When CuLa$_{3}$Ni$_{2}$O$_{9}$ (#165) is calculated with DFT-r2SCAN, the density is 7.28 g/cm³, the energy above competing phases is -4 meV/atom, the cohesive energy is 5.79 eV/atom and the states at Fermi level is 0.10 per eV per atom.